{"formula": "β-silicon nitride", "case": "Ge incorporated on the Si sublattice complexed with Hf incorporated on the Si sublattice", "xc": "r2SCAN", "association energy for (Ge_Si–Hf_Si)⁰ formed from Ge_Si⁰ + Hf_Si⁰ (positive = bound) [eV]": -0.06, "association energy for (Ge_Si–Hf_Si)²⁻ formed from Ge_Si²⁻ + Hf_Si⁰ (positive = bound) [eV]": 0.62}
{"formula": "MgIn2SnAs4", "sg": "I-42m", "case": "Li incorporated on the Mg sublattice", "xc": "r2SCAN+rVV10 with HSE06 band edges", "transition level ε(0/-) measured from the VBM [eV]": 0.03, "transition level ε(0/-) measured down from the CBM [eV]": 0.89}
{"formula": "chalcopyrite copper aluminium diselenide", "sg": "I-42d", "case": "Cu interstitial", "xc": "r2SCAN with HSE06 band edges", "transition level ε(+/0) measured from the VBM [eV]": 1.96, "transition level ε(+/0) measured down from the CBM [eV]": 0.32, "transition level ε(0/-) measured from the VBM [eV]": 1.98, "transition level ε(0/-) measured down from the CBM [eV]": 0.30}
{"formula": "rock salt strontium sulphide", "case": "(210) surface plane, top layer a half-occupied layer of SrS, then SrS, from the bulk band edges", "xc": "r2SCAN+rVV10", "ionization potential [eV]": 4.9}
{"formula": "γ-YDS", "case": "Cr incorporated on the Y sublattice", "xc": "r2SCAN with HSE06 band edges", "transition level ε(2+/+) measured from the VBM [eV]": 0.55, "transition level ε(2+/+) measured down from the CBM [eV]": 6.17, "transition level ε(+/0) measured from the VBM [eV]": 1.42, "transition level ε(+/0) measured down from the CBM [eV]": 5.30, "transition level ε(0/-) measured from the VBM [eV]": 4.55, "transition level ε(0/-) measured down from the CBM [eV]": 2.17}
{"formula": "Ti2NiP5", "sg": "Pnma", "case": "(001) surface plane, top layer P, then P and Ti", "xc": "r2SCAN", "surface energy [J m⁻²]": 1.5}
{"formula": "Ag2Al2Se3S", "sg": "C2", "case": "N incorporated on the S sublattice, in the growth limit that most favours this defect", "xc": "r2SCAN with HSE06 band edges", "remark": "further charges may be stable", "defect formation energy at mid-gap [eV]": 1.97}
{"formula": "lithium hexatitanate", "sg": "C2/m", "case": "Er incorporated on the Li sublattice, in the growth limit that most favours this defect", "xc": "r2SCAN with HSE06 band edges", "remark": "further charges may be stable", "E_form at the VBM (q = +2) [eV]": -6.27, "E_form at the VBM (q = +1) [eV]": -2.33}
{"formula": "L12 CoPt3", "case": "(110) surface plane, top layer a half-occupied layer of CoPt, then 2 Pt", "xc": "r2SCAN", "surface energy [J m⁻²]": 2.1}
{"formula": "m-hafnium dioxide", "case": "N incorporated on the O sublattice complexed with Sn incorporated on the Hf sublattice", "xc": "r2SCAN", "E(d = 3.84 Å) − E(nearest pair) for q = -1 (lowest found) [eV]": 0.28, "E(d = 4.02 Å) − E(nearest pair) for q = -1 (lowest found) [eV]": 0.31, "E(d = 4.24 Å) − E(nearest pair) for q = -1 (lowest found) [eV]": 0.26, "E(d = 4.36 Å) − E(nearest pair) for q = -1 (lowest found) [eV]": 0.27, "E(d = 4.45 Å) − E(nearest pair) for q = -1 (lowest found) [eV]": 0.30, "E(d = 4.49 Å) − E(nearest pair) for q = -1 (lowest found) [eV]": 0.28}
{"formula": "Ba(NH3)2Br2", "sg": "R-3m", "xc": "r2SCAN+rVV10", "mean atomic volume [Å3/atom]": 14}
{"formula": "Cu2MgSiSeS3", "sg": "Cm", "case": "(111) surface plane, top layer Cu, then S, from the bulk band edges", "xc": "r2SCAN", "ionization potential [eV]": 5.3}
{"formula": "Rb3Ti2Cl9", "sg": "Cmc21", "case": "(021) surface plane, top layer Rb, then Cl, from the bulk band edges", "xc": "r2SCAN+U+rVV10", "ionization potential [eV]": 5.1}
{"formula": "PrErH2Cl4", "sg": "P-6m2", "case": "interstitial Cl, in equilibrium with the phases into which the crystal would decompose", "xc": "r2SCAN+rVV10 with HSE06 band edges", "E_form at the VBM (q = +1) [eV]": 1.11, "E_form at the VBM (q = -1) [eV]": 6.18}
{"formula": "NbRh", "sg": "P2/m", "case": "(10-1) surface plane, top layer a half-occupied layer of Nb, then Rh", "xc": "r2SCAN", "change in distance of the outermost Nb atoms from the slab midplane on relaxation [angstrom]": -0.26}
{"formula": "A-type Y2O3", "sg": "P-3m1", "case": "O vacancy, site 1a at 0 0 0", "xc": "r2SCAN with HSE06 band edges", "remark": "further charges may be stable", "emission FWHM at room temperature for hole capture in charge state 0 [eV]": 0.53}
{"formula": "θ-aluminium oxide", "case": "interstitial Ni (Ni_i) diffusion, q = 0", "xc": "r2SCAN", "migration barrier along [0 1 0] [eV]": 0.44, "upper limit on E_mig for (2 0 -1) in-plane diffusion [eV]": 2.29, "upper bound on the 3D migration barrier [eV]": 2.61}
{"formula": "(ScxLu1−x)2O3 (x = 0.625)", "sg": "Ia-3", "case": "randomly mixed alloy", "xc": "HSE06", "computed energy gap [eV]": 5.8}
{"formula": "BaVP", "sg": "P4/nmm", "xc": "r2SCAN+rVV10", "monolayer strain on release from the crystal [%]": 0.0, "basal spacing of the crystal [angstrom]": 10.65, "shortest interlayer contact distance d_min [angstrom]": 5.14}
{"formula": "CdZn7Se8", "sg": "F-43m", "case": "Cd-on-Zn antisite, 4b site (0.5, 0.5, 0.5), under growth conditions most favorable to the defect", "xc": "r2SCAN with HSE06 band edges", "E_form at the VBM (q = 0) [eV]": 0.00}
{"formula": "4H-SnS2", "sg": "P63mc", "case": "self-trapped hole", "xc": "r2SCAN+rVV10", "self-trapping energy E_ST [eV]": 0.01, "trap level above the valence band edge [eV]": 0.50, "strain energy of the distorted lattice [eV]": 0.49}
{"formula": "Rh7Bi4S4", "sg": "C2/m", "case": "interstitial S (S_i) diffusion, path: the easiest", "xc": "r2SCAN on a learned potential's paths", "migration barrier E_m [eV]": 0.66}
{"formula": "aluminum nitride", "case": "Ca incorporated on the Al sublattice complexed with an Al vacancy", "xc": "HSE06", "remark": "the host may rearrange around Ca_Al–v_Al(0); Ca_Al–v_Al can rearrange into a lower defect; v_Al can rearrange into a lower defect", "association energy for neutral pair from neutral constituents (positive = bound) [eV]": 1.47}
{"formula": "type-II clathrate Ge", "sg": "Fd-3m", "case": "(111) surface, ending in 6 Ge over 3 Ge, from the bulk band edges", "experiment": "Ge (cubic, Fd-3m): electron affinity = 4.13 eV", "xc": "HSE06", "electron affinity [eV]": 4.1}
{"formula": "AgMg2GaTe4", "sg": "I-42m", "case": "(001) surface plane, top layer a half-occupied layer of Mg, then 2 Te", "xc": "r2SCAN+rVV10", "change in distance of the outermost Mg atoms from the slab midplane on relaxation [angstrom]": -2.45}
{"formula": "Ag6SiO4(SO4)", "sg": "I41/amd", "case": "neutral O vacancy, Wyck. 16h, x/a = 0, y/b = 0.07, z/c = 0.42, O-rich chemical potentials", "xc": "r2SCAN", "ΔE_f [eV]": 2.6}
{"formula": "LaCuTeS", "sg": "P21/c", "case": "Cu vacancy", "xc": "DD-RSH-CAM", "transition level ε(0/-) measured from the VBM [eV]": 0.01, "transition level ε(0/-) measured down from the CBM [eV]": 1.08}
{"formula": "thallium(I) orthophosphate", "sg": "P63", "case": "(13-40) surface plane, top layer a half-occupied layer of Tl2O2, then 2 Tl, PO, 2 O, a half-occupied layer of Tl2O2 and 2 Tl, from the bulk band edges", "xc": "HSE06", "ionization potential [eV]": 5.5}
{"formula": "RuSbAs", "sg": "Pmn21", "case": "(100) surface plane, top layer a half-occupied layer of RuSbAs, then RuSbAs, from the bulk band edges", "xc": "HSE06", "electron affinity [eV]": 4.0}
{"formula": "zinc(II) oxide", "case": "Ga incorporated on the Zn sublattice complexed with Sn incorporated on the Zn sublattice", "xc": "r2SCAN", "transition level ε(3+/+) measured from the VBM [eV]": 1.02}
{"formula": "CaTi2O5", "sg": "Pbam", "case": "N on O's site, site 4h at 0.16 0.07 0.5", "xc": "r2SCAN with HSE06 band edges", "remark": "further charges may be stable", "photoluminescence linewidth at room temperature for recombination of a conduction-band electron with the defect in charge state 0 [eV]": 0.67}
{"formula": "Ga2V2O7", "sg": "C2/c", "case": "(10-1) surface plane, top layer 2 O, then V (out of GaV), Ga (out of GaV) and O, from the bulk band edges", "xc": "r2SCAN+U", "electron affinity [eV]": 5.1}